[LDA] infinite-layer SrCuO2, biaxial ε∥ = -0.8%, (001) plane: softest optical mode frequency at q = 0 (negative if unstable) = 156.9 cm^-1
[r²SCAN] tetragonal Ba2Ag2SeTeCl2 [P4mm]: softest optical mode frequency at q = 0 (negative if unstable) = 16.36 cm^-1
[r²SCAN] tetragonal NaLiAg2HfS4 [P-42m], biaxial ε∥ = -2%, (001) plane: softest optical mode frequency at q = 0 (negative if unstable) = 34.45 cm^-1, ε∞ (isotropic average) = 4.177, n_avg (long-wavelength limit, mean over directions) = 2.044, extraordinary minus ordinary refractive index = -0.170
[r²SCAN] orthorhombic ZnSiSb2 [Pna21]: softest optical mode frequency at q = 0 (negative if unstable) = 44.85 cm^-1
[GGA-PBEsol] triclinic SrCu2SiS3Se [P1], +1.6% equibiaxial strain in (001), other strain components zero: softest optical mode frequency at q = 0 (negative if unstable) = 36.61 cm^-1, ε∞ (isotropic average) = 6.939, n_avg (long-wavelength limit, mean over directions) = 2.634
[GGA-PBEsol] orthorhombic V5Mo [Cmmm]: softest optical mode frequency at q = 0 (negative if unstable) = 155.2 cm^-1
[PET-OMAD-S (machine-learned potential)] rhombohedral AgInSe2 (silver indium selenide) [R-3m], -0.75% strain applied along the [1-100] axis: softest optical mode frequency at q = 0 (negative if unstable) = 63.80 cm^-1
[GGA-PBEsol] rhombohedral CdS (cadmium sulfide) [R3m], biaxial ε∥ = +1.5%, (0001) plane: softest optical mode frequency at q = 0 (negative if unstable) = 30.39 cm^-1
[PET-OMat-S (machine-learned potential)] rutile tin dioxide, +0.8% strain applied along the [110] axis: softest optical mode frequency at q = 0 (negative if unstable) = -61.40 cm^-1
[r²SCAN] trigonal Al6PAs2Sb3 [P3m1]: softest optical mode frequency at q = 0 (negative if unstable) = 39.12 cm^-1, isotropic average of the lattice thermal conductivity tensor at 300 K = 30.36 W/(m·K), in-plane (⊥ c) lattice thermal conductivity at 300 K = 35.91 W/(m·K), orientation-averaged phonon thermal conductivity at 300 K for isotopically pure material = 30.87 W/(m·K)
[GGA-PBEsol] cubic La3SnO [Pm-3m], biaxial ε∥ = -0.8%, (001) plane: softest optical mode frequency at q = 0 (negative if unstable) = 97.10 cm^-1
[optB88-vdW] rhombohedral MgS2O6 [R3]: softest optical mode frequency at q = 0 (negative if unstable) = 125.7 cm^-1